| Crystal | Symmetry | Case | Theory | E_vac − E_CBM [eV] |
|---|---|---|---|---|
| MgCuP (110) surface | F-43m | 8.2 Å film | TASK | 1.86 |